compound; symmetry; case; functional; remark; result
HfZr2N3; Cm; neutral N vacancy (site 6 of 6), 36-atom cell, from the pure elements; SevenNet-0 (machine-learned potential); -; formation energy 3.23 eV
Cs2MoTlF6; Fm-3m, no. 225; -; DFT (PBE); -; largest spin moment on one atom 1.693 μB
MnNi3F8; P2/m, no. 10; neutral nickel-site vacancy (site 1 of 2), 24-atom cell; DFT (PBEsol); -; "mean outward shift of the defect site's first shell of neighbours 0.184 Å; largest shift of a host atom 0.249 Å"
Nb2W2S4Te3Se; -; sheet; PBEsol+SOC; doubtful; density of states within about 0.4 eV of the Fermi level 0.522 states/eV per atom
PbSrHfTiO6; Pmm2, no. 25; fluorine substituting for oxygen (next to 2 Hf), 4.17% F; DFT (PBEsol); doubtful; mean distance from the doped site to its 2 nearest neighbours 2.163 Å
AlGaMgO4; Imma, no. 74; -; r2SCAN meta-GGA; -; theoretical band gap 4.79 eV
NiPS3; C2/m; sheet, 1 layer; DFT-LDA; "not the ground state; doubtful: it includes the strain energy of another functional's geometry"; formation energy -0.33 eV/atom
TaW2; Fmmm; (010) surface, 4.6 Å film; DFT (PBE); -; surface energy 2.94 J/m2